Simulation summary

one Ir atom on free-standing monolayer 1H-MoSe2 with O in place of one Se of the upper face was studied in rev-vdW-DF2 on r²SCAN+rVV10 geometries (remark: the same calculation in r2SCAN+rVV10 missed its lab check), where its binding energy (at its deepest site, against the free atom, positive if bound) equals 3.69 eV, its energy relative to the free atom (at the transition state for passing through) equals -2.11 eV, its energy relative to an adatom on the pristine sheet (at its deepest site) equals -0.53 eV and its energy relative to an adatom on the pristine sheet (at the transition state for passing through) equals 1.05 eV.
the reaction Ru(cyclo[C(CHCH3)CHCHCHCH])* → Ru* + cyclo[C(CHCH3)CHCHCHCH]* on Ru(10-11) was studied in harmonic transition-state theory on optB88-vdW//rev-vdW-DF2 (remark: the same calculation in rev-vdW-DF2 missed its lab check on barriers), where its log10 of the forward rate constant in s⁻¹ (200 °C) equals 9.4, its log10 of the forward rate constant in s⁻¹ (300 °C) equals 10.0, its log10 of the forward rate constant in s⁻¹ (400 °C) equals 10.4 and its log10 of the backward rate constant in s⁻¹ (300 °C, per site at unit coverages) equals 8.1.
Within DD-r²SCAN, an Ir(i) center in monoclinic HfO2 (P2_1/c) (net spin moment: 0 μB for charge +3, 1 μB for charge +2) (remark: a lower electronic state was found; such values missed their lab check) is found to have a vertical emission energy if radiative (electron capture at charge +3) of 1.69 eV and a vertical photoionization energy (electron release from charge +2) of 6.33 eV.
Within r²SCAN+rVV10, AlMe2Cl adsorbed on Ge(111), with one Cl on each top Ge atom (coverage 0.80 per nm², intact) is found to have a shortest nonbonded distance from adsorbate Al to surface Cl of 3.40 Å.
Within RPBE//PBE0-D3(BJ), the gas-phase reaction AlH2(CH3O) → AlH3 + HCHO (remark: the same calculation in ωB97M-V missed its lab check) is found to have a reaction enthalpy at 298 K of 192.2 kJ/mol.
Within scalar-relativistic r²SCAN, an isolated pair of neutral Pd and Xe atoms (lowest electronic state found) is found to have a highest occupied orbital energy (1.4 Å apart) of -6.36 eV, a highest occupied orbital energy (1.5 Å apart) of -6.18 eV, a highest occupied orbital energy (1.6 Å apart) of -6.05 eV, a highest occupied orbital energy (1.8 Å apart) of -5.86 eV, a highest occupied orbital energy (2 Å apart) of -5.52 eV and a highest occupied orbital energy (2.2 Å apart) of -5.00 eV.
Within transition-state theory on HSE06-D3(BJ)//r²SCAN+rVV10, the reaction Ru(C5H5)* + H2 → RuH* + CpH on amorphous SiO2 with 4.1 OH per nm², carrying the product of O-H* + RuCp2 → O-Ru(C5H5)* + CpH (1.45 nm² cell, gas at 10 Pa) (remark: not checked against measurements; a lower path may exist; a structure isn't fully relaxed; one patch of a glass that a learned potential made; the precursor's own reaction is doubtful; the product can fall back, so it assumes a further step that takes 1 s; the slab has a lower form) is found to have a log10 of the net rate per site in s⁻¹, ignoring competing reactions (150 °C) of -14.6, a log10 of the net rate per site in s⁻¹, ignoring competing reactions (250 °C) of -13.9, a log10 of the net rate per site in s⁻¹, ignoring competing reactions (350 °C) of -13.5 and a log10 of the net rate per site in s⁻¹, ignoring competing reactions (450 °C) of -13.2.
Within LAK on r²SCAN geometries, an O atom (bonded to 2 In and 1 Ga at 1.92 to 2.14 Å) in amorphous 4:2:3 indium-gallium-zinc oxide (pristine structure from quench run 2) (remark: such values missed their lab check; a learned potential made the glass) is found to have a quadrupole coupling C_Q of ¹⁷O of 6.00 MHz.
Within r²SCAN-D4//PBE0-D3(BJ), the gas-phase reaction SiH3I → SiHI + H2 (remark: not checked against measurements) is found to have a reaction enthalpy at 298 K of 198.1 kJ/mol.
a pair of neutral Xe and Pt atoms in vacuum (head-on impact, CM-frame energies, lowest electronic state obtained) was studied in scalar-relativistic PBE0 (remark: not checked against measurements; lacks spin-orbit coupling, which matters here), where its distance of closest approach (at 1 eV) equals 2.084 Å, its distance of closest approach (at 3 eV) equals 1.961 Å, its distance of closest approach (at 10 eV) equals 1.764 Å, its distance of closest approach (at 30 eV) equals 1.541 Å and its distance of closest approach (at 100 eV) equals 1.274 Å.
splitting of CCCCC* into CCC* + C2* on the mixed aluminum/scandium-terminated Al3Sc(111) surface was studied in harmonic transition-state theory on RPBE//rev-vdW-DF2 (remark: the surface itself rearranges), where its log10 of the forward rate constant in s⁻¹ (200 °C) equals -2.5, its log10 of the forward rate constant in s⁻¹ (300 °C) equals 0.2, its log10 of the forward rate constant in s⁻¹ (400 °C) equals 2.1 and its log10 of the backward rate constant in s⁻¹ (300 °C, per site at unit coverages) equals 0.7.
the gas-phase reaction Zr(OMe)4(OMe2) → Zr(OMe)4 + Me2O was studied in a collision-limit estimate on CCSD(T)//PBE0-D3(BJ) (remark: not checked against measurements), where its log10 of an upper bound on the high-pressure rate constant in s⁻¹ (200 °C) equals 11.9 and its log10 of an upper bound on the high-pressure rate constant in s⁻¹ (300 °C) equals 12.8.